DFT results

## CoPtNi6 [P-6m2]
rMS-RPBEl results
density of electronic states g(E) within roughly 0.4 eV on either side of the Fermi level: 1.301 states/eV per atom
spin polarization near the Fermi level: -69.38 %
largest local magnetic moment (spin contribution): 2.011 Bohr magnetons

## TaWIr6 [P-6m2], neutral H interstitial (H_i), 24 atoms/cell
r²SCAN results
density of electronic states g(E) within roughly 0.4 eV on either side of the Fermi level: 0.433 states/eV per atom

## MgPtPdGe [F-43m]
rSCAN results
density of electronic states g(E) within roughly 0.4 eV on either side of the Fermi level: 0.429 states/eV per atom

## YScIrNi [F-43m], neutral Ir-on-Ni antisite, 32-atom cell
PBEsol results
density of electronic states g(E) within roughly 0.4 eV on either side of the Fermi level: 0.537 states/eV per atom

## Sc2AgZn [Pmma]
r²SCAN results
density of electronic states g(E) within roughly 0.4 eV on either side of the Fermi level: 0.765 states/eV per atom

## TaMoN [P4/nmm], substitutional As impurity at the N site (As_N), 25% As doping
HSE06 results
density of electronic states g(E) within roughly 0.4 eV on either side of the Fermi level: 0.304 states/eV per atom

## Sc9Bi3C2N [P-3m1]
PBEsol results
density of electronic states g(E) within roughly 0.4 eV on either side of the Fermi level: 0.728 states/eV per atom
modulus of rigidity (Hill average): 70.00 GPa
VRH-averaged elastic modulus E: 171.3 GPa
maximum phonon frequency at Γ (simulation cell): 499.5 1/cm
E_mix (ref. Sc3BiN and Sc3BiC, both Pm-3m): 0.032 meV atom⁻¹
ν (Hill average): 0.224

## Lu3Pd4 [R-3], neutral Pd vacancy (site 3 of 3), 28-atom cell
r²SCAN results
density of electronic states g(E) within roughly 0.4 eV on either side of the Fermi level: 0.460 states/eV per atom